With r2SCAN, we obtain for rhombohedral Mo2ZnC (No. 166) a ΔHf of 0.0 eV atom⁻¹.

Calculations on B19 MoRh (No. 51) (-1% biaxial strain in the (100) plane) with AM05 yield a density of states N(E) averaged over approximately EF ± 0.2 eV of 0.764 states/eV per atom and an average electron speed at the Fermi level of 5.239 10⁵ m/s.

Calculations on tetragonal Nb8V (No. 139) with GFN1-xTB (tight binding) yield an atomic volume of 18 Å^3/atom.

With r2SCAN+D3(BJ), we obtain for triclinic C5H5NSe3 (No. 2) a computed band gap Eg of 0.8 eV.